Simulation summary

At the PBEsol level, the neutral palladium vacancy (V_Pd) (next to 2 Au, 2 Fe and 8 Pd) in AuPd6Fe2 (space group Fmmm) (27-atom cell, chemical potentials of the pure elements) shows an E_f of 1.54 eV.

At the HSE06 level, the neutral lead vacancy (V_Pb) (site 1 of 4) in Pb6SeTe5 (space group Pmmm) (24-atom cell, chemical potentials of the pure elements) (remark: doubtful: it includes the strain energy of another functional's geometry) shows an E_f of 2.49 eV.

At the PBEsol level, a neutral Y-on-Al antisite in MgY2Al (space group P4/mmm) (32-atom cell, from the pure elements) shows an E_f of 1.84 eV.

At the HSE06 level, the neutral silicon vacancy (V_Si) in LaMg2Si2 (space group P4/mmm) (40-atom cell, chemical potentials of the pure elements) (remark: doubtful: it includes the strain energy of another functional's geometry) shows an E_f of 1.29 eV.

According to rev-vdW-DF2, neutral selenium on the tellurium site (Se_Te) (site 4 of 5) in InSb3SeTe5 (space group R3m) (40-atom cell, chemical potentials of the pure elements) (remark: doubtful: it includes the strain energy of another functional's geometry) has an E_f of -0.20 eV.

At the PET-OMat-S (machine-learned potential) level, neutral germanium on the chromium site (Ge_Cr) in CrV6Ge (space group Pm-3) (32-atom cell, chemical potentials of the pure elements) shows an E_f of -1.47 eV.

At the PBEsol level, a neutral Rh vacancy in Sc3Rh2Al (space group P4/mmm) (24-atom cell, from the pure elements) shows an E_f of 2.52 eV.

At the PBEsol level, the neutral gold vacancy (V_Au) (next to 5 Sb and 1 Sn) in SnAu3Sb2 (space group I4/mmm) (30-atom cell, chemical potentials of the pure elements) shows an E_f of 0.38 eV.

At the PET-OMat-S (machine-learned potential) level, a neutral Ag-on-P antisite in AgCd3PS6 (space group Cc) (44-atom cell, from the pure elements) shows an E_f of 3.09 eV.

According to optB86b-vdW, neutral arsenic on the phosphorus site (As_P) (site 1 of 6) in GaIn7P6As2 (space group Pm) (32-atom cell, chemical potentials of the pure elements) (remark: doubtful: it includes the strain energy of another functional's geometry) has an E_f of 0.14 eV.

According to PBEsol, neutral zinc on the cadmium site (Zn_Cd) in ZnCd6MgSe8 (space group I-4m2) (32-atom cell, chemical potentials of the pure elements) has an E_f of -0.09 eV.

According to PBEsol, neutral zinc on the molybdenum site (Zn_Mo) in MoZnN2 (space group P63mc) (32-atom cell, chemical potentials of the pure elements) has an E_f of 5.73 eV.

At the HSE06 level, the neutral silver vacancy (V_Ag) (site 4 of 5) in Ag7Au5 (space group Pmm2) (Ag-rich environment, 36 atoms per supercell) (remark: doubtful: it includes the strain energy of another functional's geometry) shows an E_f of 0.84 eV.

According to PET-OMat-S (machine-learned potential), the neutral arsenic vacancy (V_As) (site 2 of 5) in Ga3In3PAs5 (space group Pm) (24-atom cell, chemical potentials of the pure elements) has an E_f of 2.58 eV.

At the PBEsol level, the neutral potassium vacancy (V_K) in BaKSb (space group P31m) (27-atom cell, chemical potentials of the pure elements) shows an E_f of 1.44 eV.

According to r²SCAN, the neutral silicon vacancy (V_Si) in K3SiTe3 (space group C2/m) (28-atom cell, chemical potentials of the pure elements) has an E_f of 2.82 eV.

According to optB88-vdW, the neutral boron interstitial (B_i) in CrHf2N3 (space group Immm) (30-atom cell, chemical potentials of the pure elements) (remark: doubtful: it includes the strain energy of another functional's geometry) has an E_f of 4.17 eV.

According to r2SCAN+D3(BJ), a neutral antimony self-interstitial (Sb_i) in Sb8Te3 (space group C2/m) (Sb-rich environment, 33 atoms per supercell) has an E_f of 2.08 eV.

At the MACE-MPA-0 (machine-learned potential) level, neutral yttrium on the platinum site (Y_Pt) in CuPt2Y (space group P4/mmm) (32-atom cell, chemical potentials of the pure elements) shows an E_f of 1.87 eV.

At the PBEsol level, a neutral nitrogen self-interstitial (N_i) in Nb4Ta2CN5 (space group P-6m2) (48-atom cell, chemical potentials of the pure elements) shows an E_f of 2.49 eV.

According to r²SCAN, a neutral Ba vacancy (12-fold site) in Ba3Er2O5Cl2 (space group I4/mmm) (24-atom cell, from the pure elements) has an E_f of 8.19 eV.

At the r²SCAN level, the neutral oxygen interstitial (O_i) in GaNb4S8 (space group F-43m) (26-atom cell, chemical potentials of the pure elements) (remark: doubtful: it includes the strain energy of another functional's geometry) shows an E_f of -0.22 eV.

At the HSE06 level, the neutral scandium vacancy (V_Sc) (site 2 of 2) in InSc2N3 (space group C2/c) (36-atom cell, chemical potentials of the pure elements) (remark: doubtful: it includes the strain energy of another functional's geometry) shows an E_f of 11.23 eV.

At the TM level, a neutral N vacancy (next to 6 Ta) in Ta3Nb2C2N3 (space group P3m1) (40-atom cell, from the pure elements) (remark: doubtful: it includes the strain energy of another functional's geometry) shows an E_f of 3.60 eV.

According to SevenNet-l3i5 (machine-learned potential), neutral silver on the palladium site (Ag_Pd) in AgPdO3 (space group Cmmm) (30-atom cell, chemical potentials of the pure elements) has an E_f of 1.59 eV.

According to HSE06, the neutral nitrogen vacancy (V_N) (site 2 of 3) in Ga2NP (space group Cm) (24-atom cell, chemical potentials of the pure elements) (remark: doubtful: it includes the strain energy of another functional's geometry) has an E_f of 2.41 eV.

At the PBEsol level, a neutral zinc self-interstitial (Zn_i) in ZnKB3O6 (space group P-1) (44-atom cell, chemical potentials of the pure elements) shows an E_f of 2.30 eV.

According to SCAN, the neutral calcium vacancy (V_Ca) in Ga2PdPtCa (space group I-4m2) (25-atom cell, chemical potentials of the pure elements) (remark: doubtful: it includes the strain energy of another functional's geometry) has an E_f of 3.35 eV.

At the MS-B86bl level, a neutral germanium self-interstitial (Ge_i) in Sc4GeCBi (space group P21/m) (28-atom cell, chemical potentials of the pure elements) (remark: doubtful: it includes the strain energy of another functional's geometry) shows an E_f of 0.66 eV.

According to r2SCAN-L, a neutral O vacancy in LaIrSbO6 (space group P312) (27-atom cell, from the pure elements) (remark: doubtful: it includes the strain energy of another functional's geometry) has an E_f of 3.18 eV.

According to r2SCAN+SOC, neutral germanium on the tin site (Ge_Sn) in SnSr2Ge2 (space group P4/mbm) (30-atom cell, chemical potentials of the pure elements) (remark: doubtful: it includes the strain energy of another functional's geometry) has an E_f of 0.60 eV.

At the MACE-MPA-0 (machine-learned potential) level, a neutral Ni-on-Al antisite (next to 11 Al and 1 Ni) in NiAl8 (space group I4/mmm) (27-atom cell, Ni-rich) shows an E_f of -0.92 eV.